DFT results

We ran r2SCAN meta-GGA on an O vacancy with added S near the interface of amorphous HfO2 on amorphous In2O3 (5.4 Å into the amorphous HfO2 from interface 1) (remark: one site in one model; a metastable level in HSE06; includes a wider rearrangement of the stack; an unsure charge correction; the same calculation in HSE06 missed its lab check) and found that its +3/+2 trap level above the valence band edge of amorphous In2O3 is 0.52 eV.